DFT results

r2SCAN+rVV10 on rescaled rev-vdW-DF2 geometries predicts that substitutional Ga at a site 2.2 Å below the W(110) surface (remark: the same calculation in rev-vdW-DF2 missed its lab check on pure metals) has a substitution energy of Ga for W (Ga referenced to gas-phase GaH3 minus 3/2 H2, W to solid W) of -0.65 eV and an E_segr from a like site at 4.4 Å depth to this site (negative if exothermic) of 0.16 eV.

ωB97M-V/C-PCM//B3LYP-D4 gives Al silicate Al-O bond cleavage by HCl (Al(OH)2(H2O)-OSi(OH)3 cluster, water as solvent) (with 3 extra waters treated explicitly, 1 mol L⁻¹ preassembled etchant, metal first coordinates the incoming group) (remark: this method missed its lab check; includes the metal's uptake of water; the metal may hold too few waters; forms with a further bridge, which can be much lower, were left out) a ΔG of the product complex vs. separated reactants (25 °C) of -13.3 kJ/mol.

HSE gives Sn_Hf-V_O in monoclinic hafnia [P2_1/c, #14] (charge +1, spin 1/2, on the O site with 3 Hf at a mean 2.08 Å, about C1 symmetry, nucleus: O with 4 Hf at 2.10 to 2.34 Å, 4.15 Å from the atom with the most spin) (remark: this charge is never the stable one) an integrated p spin density inside the atomic PAW sphere of 0.010 electrons.

ωB97M-V//r2SCAN+rVV10 gives the etch step (*O)SiF3 + H2O(g) → *OH + SiF3(OH)(g) (H2O breaking the last Si-O back bond; once the site has reacted with 1 HF) on α-quartz SiO2(0001) with a geminal silanol density of 9.7 × 10^14 OH/cm² (lateral cell area of 1.44 nm²) (remark: r2SCAN+rVV10 missed its lab check on barriers) an energy barrier from the adsorbed state of 1.33 eV, an apparent activation barrier relative to the separated reactants of 0.94 eV, a reverse barrier from the adsorbed products of 1.26 eV and an Ea,overall (largest rise from any state to a later one, incl. desorption) of 1.33 eV.

r²SCAN predicts that an In atom (bonded to 5 O; to 6 O without the defect; 2.81 Å from the defect) at interstitial H (charge +1; as a hydroxyl; nearest metals In at 2.4 Å, In at 2.8 Å, In at 2.8 Å, In at 2.9 Å and Ga at 3.0 Å) in amorphous In-Ga-Zn-O (In:Ga:Zn = 4:1:1) (remark: such values missed their lab check, which had only other elements; a learned potential made the glass) has a ¹¹⁵In nuclear quadrupole coupling constant (C_Q) of 360 MHz and a η (EFG) of 0.06.

optB88-vdW//rev-vdW-DF2 gives the reaction CH2C(CH2)NC* → CH2CCH2* + CN* on Ni-terminated δ-Ni2Si(100) (axes b < a < c) (remark: the same calculation in rev-vdW-DF2 missed its lab check) an energy barrier for the surface reaction from the adsorbed initial state of 1.32 eV.

LAK on r2SCAN geometries gives an In atom (bonded to 5 O at 2.07 to 2.22 Å) in amorphous InGaZnO4 with a low mass density of 5.24 g cm⁻³ (no defects, quench #8) (remark: such values missed their lab check, which had only other elements; a learned potential made the glass) a ¹¹⁵In nuclear quadrupole coupling constant (C_Q) of 246 MHz.

rev-vdW-DF2 gives an adsorbed Si atom on IrAl(110) with mixed Al–Ir termination (2.0 Si/nm², most stable site) (remark: this method missed its lab check on pure metals) an adsorption energy (Si taken from solid Si, negative if exothermic) of -0.43 eV.

a collision-limit estimate on PBE0-D3(BJ) predicts that the gas-phase reaction GeF4(NH3) → GeF4 + NH3 (remark: not checked against measurements) has an upper limit of log10 k∞ (k∞ in s⁻¹) at 200 °C of 9.3, an upper limit of log10 k∞ (k∞ in s⁻¹) at 300 °C of 10.6 and an upper limit of log10 k∞ (k∞ in s⁻¹) at 400 °C of 11.5.

one-shot HSE06 on r2SCAN+rVV10 orbitals and geometries gives a free-standing (100) slab of tetragonal (P42/nmc) ZrO2 with 8 cation layers (indexed in a 3.6 × 3.6 × 5.2 Å basis, double-sided H2O adsorption, 1 per side per 37 Å² cell) (remark: not checked against measurements) a ΔE_bulk of the parent phase relative to the m-phase (P21/c) of 96.6 meV per cation.

RPBE on r2SCAN+rVV10 geometries predicts that Mo single atom + V_S(top) in free-standing 1T-TiS2 monolayer (remark: the same calculation in r2SCAN+rVV10 missed its lab check) has an adsorption energy at the most stable site, relative to the isolated atom (positive = bound) of 3.95 eV, a ΔETS for atom permeation, referenced to the gas-phase atom of -2.36 eV, an energy change from an adatom on the pristine sheet to the most stable site of 0.03 eV and an energy at the through-sheet saddle point with respect to an adatom on the defect-free sheet of 1.62 eV.

rev-vdW-DF2 gives solid Ti2(C6H15NSi)2(NMe2)4 (C6H15NSi has SMILES CC[Si]([N-2])(CC)CC) (molecular crystal, space group P21/c, Z = 2 in the primitive cell) (remark: this method missed its lab check on differences between like compounds; melting and decomposition are ignored; this method overstates metal-organics' vapor pressures, on average over tenfold; this functional's sublimation energies depend on the pseudopotentials) a log10 vapour pressure (Pa) at 25 °C of -8.9, a log10 vapour pressure (Pa) at 200 °C of 0.7, a log10 vapour pressure (Pa) at 250 °C of 2.3, a log10 vapour pressure (Pa) at 300 °C of 3.5 and a temperature giving 1 Torr saturation vapor pressure over the solid of 519 K.

ωB97M-V//ωB97X-D3(BJ) gives gaseous B(GeH3)Cl2 (name: dichloro(germyl)borane) a chlorine 3p content of the orbital vacated by vertical electron removal of 44 %, a germanium 4p content of the orbital vacated by vertical electron removal of 28 %, a hydrogen 1s content of the orbital vacated by vertical electron removal of 9 %, a boron 2p content of the orbital vacated by vertical electron removal of 9 %, a boron 2s content of the orbital vacated by vertical electron removal of 5 % and a fraction of the vertically ionized orbital outside the occupied free-atom shells of 5 %.

transition-state theory on rev-vdW-DF2//r2SCAN+rVV10 predicts that the reaction Si-H* + Ge2H6 → Si-GeH3* + GeH4 on Si(100)-(2×1) with H-Si-Si-H surface dimers (one H per dimer atom) (1.18 nm² supercell, gas pressure 10 Pa) (remark: this method missed its lab check on sticking probabilities; with estimated vibrations) has a log10 of the rate constant from the adsorbed state in s⁻¹ at 250 °C of -7.6.

RPBE//rev-vdW-DF2 gives the decomposition step of surface-bound cyclic CCHCH2CH2CHCH to cyclic CCHCH2CHCHCH plus adsorbed H on Co(0001) an energy barrier for the surface reaction from the adsorbed initial state of 0.45 eV.

r2SCAN-D4//PBE0-D3(BJ) predicts that the gas-phase reaction Co(Me-amd)2 → Co(Me-amd)(CH3) + CH3NCNCH3 (Me-amd: N,N'-dimethylacetamidinate) (remark: the same calculation in ωB97M-V missed its lab check on main-group barriers; the saddle lies below the separated products; a ground state's spin is unsure; a bond opens before this saddle, over an unknown barrier) has an activation enthalpy at 298 K (one step) of 212.6 kJ/mol.

DFT-LDA gives ferroelectric Pca21-phase ZrO2 with uncompensated V_O (3.12% of O sites) (Zr32O62 supercell, +2% biaxial strain in the (001) film plane) (remark: not checked against measurements) a mean static relative permittivity at constant strain of 26.5, a low-frequency dielectric constant along the growth direction at constant strain of 26.6, an average high-frequency dielectric constant ε∞ of 6.13, a low-frequency dielectric constant along [100], the long axis, at constant strain of 23.5, a b-axis static k value at fixed strain of 29.4 and a static dielectric constant parallel to the polarization axis c at constant strain of 26.6.

optB88-vdW//rev-vdW-DF2 gives Ti(NH3)I3(ads) → Ti(NH3)I2(ads) + I(ads) on TiN(100) with mixed N/Ti termination (remark: this method puts whole depositions too far uphill) a ΔEr (each adsorbed species calculated separately) of 0.58 eV.

HSE predicts that an Al atom (bonded to 5 O at 1.85 to 1.92 Å; 0.8 Å into the amorphous Al2O3 from the interface) in a stack of a-Al2O3/ZnO(11-20) (remark: one small model of the interface) has a net charge on Al from ground-state IAO population analysis of 1.23 e.

r2SCAN with a full core hole predicts that an O atom (of a hydroxyl; neighbours Zn at 2.13 Å (which has 4 O), In at 2.17 Å (5 O), In at 2.39 Å (5 O); H at 1.018 Å; 1.02 Å from the defect) at interstitial H (charge +1; as a hydroxyl; nearest metals In at 2.5 Å, Zn at 2.5 Å, In at 2.7 Å, In at 2.7 Å and Zn at 2.7 Å) in amorphous In-Ga-Zn-O (In:Ga:Zn = 1:1:2) (remark: such values missed their lab check; a learned potential made the glass) has a ΔE_onset (O K-edge XAS, relative to the same atom without the defect) of 1.83 eV and an O K-edge absorption centroid shift relative to the same atom without the defect of 0.80 eV.

r²SCAN predicts that ZrO2 with the monoclinic P21/c structure, Gd acceptors on 6.25% of the cation sublattice, O-site vacancies (1.56%) providing charge compensation (epitaxially strained to the (001) plane of the polar phase at +1% biaxial strain, in its own lowest-energy orientation, single Zr30Gd2O63 SQS) (remark: not checked against measurements) has a mean static relative permittivity at constant strain of 20.6, a zero-frequency out-of-plane permittivity, strain-clamped, with the long axis along the film normal and an in-plane twofold axis of 17.4, an average high-frequency dielectric constant ε∞ of 4.79, a lowest principal static dielectric constant at constant strain of 17.1, a median principal value of the static relative permittivity tensor, constant strain of 22.0 and a greatest principal value of the static relative permittivity tensor at zero strain change of 22.6.

PBEsol on rescaled r2SCAN geometries (VASP) gives Mg on Ga's site at the antiphase boundary on (110) in GaSb [F-43m] (charge -1, relative to its site in the bulk) (remark: not checked against measurements) a site energy ΔE with a coordination shell of 1 Ga and 3 Sb, 1.0 Å from the central plane of the planar defect of 0.393 eV and an E_site at d = 3.3 Å from the fault center (next to 4 Sb) of -0.033 eV.

HSE06 (relaxed in HSE06) predicts that Cl-doped amorphous In-Zn-O (one Cl_O, In:Zn = 2:1) (at an O site originally bonded to Zn at 1.87 Å, In at 2.04 Å, Zn at 2.05 Å) (remark: a learned potential made the glass; not checked against measurements; one site in one model) has an E_CBM - E(+/−) of -0.59 eV.

HSE06 on r2SCAN geometries predicts that an H atom (of a hydroxyl; nearest O at 0.979 and 1.86 Å; its O has Ga at 2.00 Å (which has 4 O), In at 2.05 Å (6 O)) at interstitial H (charge -1; as a hydroxyl; nearest metals Ga at 2.5 Å, In at 2.6 Å, Ga at 2.7 Å, Ga at 3.0 Å and Ga at 3.1 Å) in amorphous In-Ga mixed oxide with a molar In-to-Ga ratio of 1:5 (remark: such values missed their lab check, which had only other elements; a learned potential made the glass; metals trap two of the electrons, and in HSE06 such forms are almost never as stable as charge +1) has an electric quadrupole coupling constant C_Q of the ²H nucleus of 0.249 MHz and a η (EFG) of 0.06.